Computed values

RaIBr (space group Pnma) was studied in hybrid DFT (HSE06), where its calculated Eg^dir equals 4.69 eV.
Within r2SCAN+rVV10, CsRb3Se2 (space group Pmc21) is found to have an E_form of -1.29 eV/atom.
Within r2SCAN+D4, C2H3NCl4 (space group P21/m) is found to have an E_form of -0.16 eV/atom.
Within r2SCAN+rVV10, Li2ZnSiS4 (space group I-4) is found to have an atomic volume of 19.1 Å³ per atom.
KLiZnTe2 (space group I-4m2) (start: HSE06) was studied in GW (G₀W₀@HSE06), where its calculated band gap equals 3.07 eV.
Ca3Ac2Ta2N6 (space group I4/mmm) was studied in DFT (r2SCAN), where its magnetic moment equals 0.00 μB per atom.
trogtalite (cobalt diselenide) was studied in DFT (r2SCAN), where its largest atomic magnetic moment equals 1.11 Bohr magnetons, its μ_0M_s equals 0.23 T, its absolute DOS spin polarization at EF equals 99 % and its energy of the lowest non-ferromagnetic order relative to the ferromagnetic state equals 54 meV per magnetic atom.
Ni5Ta2S10 (space group P2/m) was studied in DFT (PBE), where its magnetic moment equals 0.00 μB per atom.
Within DFT (r2SCAN), K2As3 (space group Fmmm) is found to have an atomic volume of 32.0 Å³ per atom.
Ni5H (space group I4/m) was studied in DFT (r2SCAN), where its magnetic moment equals 0.53 μB per atom.
TlBiO2 (space group P21/m) was studied in r2SCAN+rVV10, where its magnetic moment equals 0.00 μB per atom.
Within DFT (r2SCAN), sodium sulfhydrate (space group Ama2) is found to have a magnetic moment of 0.00 μB per atom.
Within r2SCAN+U, CoFeF6 (space group P2/m) is found to have a largest atomic magnetic moment of 4.06 Bohr magnetons, a μ_0M_s of 0.00 T and an energy of the lowest non-ferromagnetic order relative to the ferromagnetic state of -208 meV per magnetic atom.
Within r2SCAN+D4, Pt2C2O2Cl3 (space group P1) (NM calculation) is found to have an atomic volume of 20.3 Å³ per atom.
Within DFT (PBE), V4O7 (space group R3m) is found to have an E_form of -2.27 eV/atom. Measurements on V4O7 (P-1) find a formation enthalpy of -635 kcal/mol (298 K).
Within DFT (r2SCAN), CuFe2O4 (space group Cm) is found to have an E_form of -1.35 eV/atom. As measured, CuFe2O4 (phase not stated) has a formation enthalpy of -230.69 kcal/mol (single crystal, 298 K).
Within DFT (r2SCAN), Sr2ZrReO6 (space group C2/m) is found to have a ρ of 6.87 g/cm³ and a cohesive energy of 6.34 eV/atom.
Within DFT (r2SCAN), NiOs3Si4 (space group R3) is found to have an E_form of -0.35 eV/atom.
NbMoC2 (space group R-3m) was studied in DFT (PBE), where its shear modulus G equals 188 GPa and its modulus of elasticity in tension equals 470 GPa.
HfGeTe4 (space group Pmn21) was studied in r2SCAN+rVV10, where its E_form equals -0.51 eV/atom.
YRu4B4 (space group P42/n) was studied in DFT (PBE), where its ρ equals 7.97 g/cm³, its decomposition energy (negative if stable) equals 17 meV per atom, its cohesive energy equals 6.72 eV/atom and its density of states at the Fermi energy equals 0.84 per eV per atom.
Within HSEsol, TlSrI3 (space group R3c) is found to have an E_form of -1.39 eV/atom.
Within r2SCAN+rVV10, Li2Ti2WOF14 (space group I41/a) is found to have a Raman scattering efficiency of the strongest peak above 50 cm⁻¹ of 78.5 10⁻⁹ per cm and steradian, a total Raman dS/dΩ (non-LO modes with ω > 50 cm⁻¹) of 346.9 10⁻⁹ per cm and steradian, a fraction of the total integrated Raman intensity in the strongest peak of 23 % and a maximum zone-center phonon frequency without the nonanalytic correction of 1010 1/cm.
ZrTiC2 (space group R-3m) was studied in DFT (r2SCAN), where its ρ equals 5.83 g/cm³, its decomposition energy (negative if stable) equals 64 meV per atom, its cohesive energy equals 7.33 eV/atom and its density of states at the Fermi energy equals 0.13 per eV per atom.